Computed values

compound & case & method & remark & C_Q (e²qQ/h) of ⁶⁷Zn [MHz] \\
\hline
amorphous InGaZnO$_{4}$ with a low mass density of 4.75 g cm⁻³ & Zn atom (bonded to 3 O; 2.95 Å from the defect) at an O vacancy holding one H (charge -1; as H on metal; the missing O was bonded to 3 In; nearest metals In at 2.0 Å, In at 2.6 Å, In at 2.9 Å, Zn at 3.1 Å and In at 3.6 Å) & LAK on r2SCAN geometries & such values missed their lab check; a learned potential made the glass; metals trap two of the electrons, and in HSE06 such forms are almost never as stable as charge +1 & 52.7 \\